Computed values

potassium scandium tin oxide KScSn2O6 in Amm2 by MACE-MPA-0 (machine-learned potential) → bulk modulus 118 GPa
Li3SbO4 in I4/mmm, +2.4% biaxial strain in the (001) plane by r2SCAN meta-GGA → mean electronic relative permittivity 3.914, long-wavelength refractive index (mean over directions) 1.978, birefringence (extraordinary less ordinary index) -0.066
Al2SeS, 2D sheet by MACE-MPA-0 (machine-learned potential) (remark: without LO-TO splitting) → highest zone-center phonon 434 cm-1
Zn2GeSiN4 in P2_1, +2.25% shear strain between [001] and [010] by GLLB-SC → computed smallest direct gap 4.211 eV
hafnium niobium oxide HfNb3O8 in P-42m by SevenNet-l3i5 (machine-learned potential) (remark: without LO-TO splitting) → highest zone-center phonon 628 cm-1
Na5CoSO2 in P4/mmm, -1.5% biaxial strain in the (001) plane by PBE+U → magnetic moment 0.2 μB/atom
hafnium ruthenium vanadium nitride Hf2Ru2VN5 in I4/mmm by DFT (PBEsol) → spin polarisation near the Fermi level 25.18 %
AgScS2 in R3m by DFT (PBE) → elastic constant C33 146.1 GPa, elastic constant C44 14.83 GPa, Poisson's ratio (Hill average) 0.344, longitudinal speed of sound in a polycrystal 4.817 km/s, transverse speed of sound in a polycrystal 2.352 km/s, elastic Debye temperature 284.5 K
intermetallic W3MoFe8 in P3m1, -1% biaxial strain in the (10-10) plane by EAM (force field) → volume 13 Å³/atom
tin platinum sulfide SnPtS4 in P2/m by DFT-LDA → computed band gap 0.6 eV
Sn3S2Se4, 2D sheet by HSE06 hybrid DFT → computed smallest direct gap 1.575 eV
Al2GaBAs4 in P-42m, +2.4% biaxial strain in the (001) plane, other dimensions held by DFT (PBEsol) → hole mass (harmonic mean over directions) 0.140 m_e, energy relative to the unstrained cell 12.79 meV/atom, mean in-plane stress, positive in tension 4.001 GPa
SnGeSi4 in P3m1 by r2SCAN meta-GGA → volume 23 Å³/atom
zirconium nitride ZrN in Fm-3m, on the lattice of TiN by PET-OMat-S (machine-learned potential) (remark: without LO-TO splitting) → highest zone-center phonon 678 cm-1
zirconium tin selenide ZrSnSe4 in P-3m1 by DFT-LDA (remark: doubtful: it includes the strain energy of another functional's geometry) → formation energy -0.8 eV/atom
tetragonal SrZrO3 by PBE0@PBE → computed band gap 6.3 eV
TiPtSSe3 in P3m1 by rev-vdW-DF2 → volume 21 Å³/atom
lutetium hafnium nickel arsenide Lu2Hf2Ni3As8 in P-4m2 by DFT (PBE) → formation energy -0.8 eV/atom
Sn2Si4C5Ge in Cm by rev-vdW-DF2 → formation energy 0.4 eV/atom
tungsten tantalum chromium nitride WTa5Cr2N8 in C2/m, spins ferromagnetic by r2SCAN meta-GGA → density of states within about 0.4 eV of the Fermi level 0.297 states/eV per atom, spin polarisation near the Fermi level 1.92 %, largest spin moment on one atom 1.883 μB
scandium aluminum yttrium nitride Sc2AlY3N6 in P2/m by DFT (PBEsol) → bulk modulus 186 GPa
tantalum niobium tungsten oxide TaNbW2O8 in Cmm2, +2% biaxial strain in the (010) plane by PET-OMat-S (machine-learned potential) (remark: doubtful: it relaxed to a cell whose proportions differ from the given one's by over 8%) → volume 13 Å³/atom
intermetallic GaAlBi2 in P3m1, +3% biaxial strain in the (0001) plane by PET-OMAD-S (machine-learned potential) → volume 33 Å³/atom
intermetallic TiWRu2 in P4/mmm, +1.5% biaxial strain in the (001) plane by DFT (PBEsol) → strain normal to the (001) plane -1.490 %
sodium indium iron oxide NaInFe4O8 in F-43m by DFT (PBEsol) (remark: not the ground state; doubtful: the average over energy may be far from the value at the Fermi level itself, and can even change the other way) → density of states within about 0.4 eV of the Fermi level 0.832 states/eV per atom, spin polarisation near the Fermi level -6.26 %
indium gallium nitride InGa2N3 in P6_3mc, +3% uniaxial strain along [11-20] by r2SCAN meta-GGA → mean transverse strain -0.796 %
intermetallic SrMnPt in Pmc2_1 by DFT (PBE) → magnetic moment 0.0 μB/atom
PbCdS2O6 in Pm by DFT (PBEsol) → mean distance from the S site to its 3 nearest neighbours 1.549 Å
Mg3SeTe2 in Imm2, -1.5% uniaxial strain along [100] by DFT (PBEsol) (remark: without LO-TO splitting) → highest zone-center phonon 283 cm-1
sodium molybdenum selenide Na2MoSe4 in P-62m by AM05 (remark: doubtful: it includes the strain energy of another functional's geometry) → formation energy -0.5 eV/atom
Se in Pmc2_1, at 4.5 GPa by DFT (PBE) → computed band gap 0.0 eV [measured: Se (P3121) at ambient pressure: band gap 1.8 eV (0 K)]
WMoS2Se2 in R3m by CHGNet 0.3.0+D3(BJ) (machine-learned potential) → volume 19 Å³/atom